First-principles data

HSEsol+SOC predicts that SrPt$_3$Tl$_2$ (No. 191) (remark: without LO-TO splitting) has a highest phonon wavenumber at q = 0 (without LO–TO splitting) of 187 cm-1.

r²SCAN+D4 gives Cs$_2$K$_2$SSe (No. 160) an average ε$_∞$ of 3.158, an orientationally averaged refractive index in the long-wavelength limit of 1.777 and an extraordinary minus ordinary refractive index of 0.000.

r2SCAN predicts that Al$_2$LaZn$_3$ (No. 191) has a N(E) within ~0.2 eV of E$_F$ of 0.474 states/eV per atom, a Drude ħω_p (rms average over x, y and z) of 5.270 eV, a basal-plane Drude plasma energy ħω_p of 5.231 eV, a c-axis unscreened plasma energy of 5.348 eV, an orientationally averaged ρλ figure of merit of 12.75 10⁻¹⁶ Ω m² and a basal-plane ρλ of 12.77 10⁻¹⁶ Ω m².

HSE12+SOC gives CdHg$_3$S$_3$Te (No. 160) a volume of 27.7 Å3/atom.

PBEsol gives CoNiGe$_2$Si$_2$ (No. 166) a B$_0$ of 153 GPa.

PBEsol predicts that SnGe$_5$S$_2$Te$_4$ (No. 8) has a lowest optical phonon frequency at Γ (imaginary shown as negative) of 40.25 cm-1.

PBEsol gives HfIrGe$_2$ (No. 129) (remark: without LO-TO splitting) a highest phonon wavenumber at q = 0 (without LO–TO splitting) of 238 cm-1.

r2SCAN predicts that Ca$_2$ICl$_3$ (No. 8) has a theoretical direct gap E$_g$,dir of 4.595 eV.